Calculated properties

With rev-vdW-DF2, we obtain for Cu(111) with adsorbed cyclo-C(O)CCHCHCH a minimum adsorbate–surface O–Cu distance of 2.07 Å, a minimum adsorbate–surface C–Cu distance of 1.97 Å, an intra-adsorbate O–C bond length of 1.34 Å, a longest carbon-carbon bond length in the adsorbate of 1.46 Å and an intra-adsorbate C–H bond length of 1.09 Å.